DFT results

Au8AgZn6 [#148] by r2SCAN meta-GGA => DOS near EF (about ±0.4 eV) 0.265 states/eV per atom
Ca4Ru4B3C [I4mm] by HISS => DOS near EF (about ±0.4 eV) 0.286 states/eV per atom, alloy formation enthalpy from the P4/nmm parent compounds CaRuB and CaRuC -22.47 meV atom⁻¹